| Formula | Symmetry | Case | Method | Remark | Result |
|---|---|---|---|---|---|
| Ge19Sb4I4(110) surface | P-43n | - | r²SCAN | - | specific surface energy 0.54 J/m² |
| V-phase Ti4Ni4Si7(110) surface | - | no spin | r²SCAN | - | specific surface energy 2.07 J/m² |
| α-VTeO4 | P21/c | - | r2SCAN+U+rVV10 | the magnetic order is undecided | maximum atomic magnetic moment μ_max 0.71 Bohr magnetons; spontaneous magnetization 0.15 T; energy change from FM to the most stable non-FM ordering 0.0 meV per magnetic atom |
| CuAu-I InAlAs2 | - | - | AMSET without the carriers' screening of phonons (r2SCAN's bands fitted to HSE06's, with spin-orbit coupling) | - | electron mobility at n = 10¹⁹ cm⁻³ and 600 K (AMSET) 348 cm²/Vs |
| L-LiTa3O8(101) surface | - | - | r²SCAN | - | specific surface energy 1.15 J/m² |
| Bi2Sb2Te3Se3 | R3m | - | HSE06 | - | calculated band gap 0.56 eV |
| Y5GaTe4 | I4/m | (310) surface | r2SCAN+rVV10 | - | E_vac − EF 3.27 eV |
| CuAlSeS | I2_12_12_1 | Cu-site vacancy (V_Cu) | the study of a defect (r2SCAN+rVV10, against HSE06's band edges) | - | defect formation enthalpy at mid-gap EF under the growth conditions most favourable to the defect -0.37 eV |
| wolframite-type InTaO4 | - | - | r2SCANh | - | formation energy per atom -2.65 eV/atom |
| Na2CuP | Cmcm | - | DD-r2SCANH with spin-orbit coupling | - | difference between the lowest direct and fundamental band gaps (E_dir − Eg) in DD-r2SCANH 0.20 eV |
| Tm2C2Te | C2/m | - | r2SCAN+rVV10 | - | calculated density 8.75 g/cm³; energy relative to competing phases -17 meV atom⁻¹; total DOS at the Fermi energy 0.33 per eV per atom |
| Sr4CaO5 | I4/m | - | PBE0 | - | calculated band gap 5.62 eV |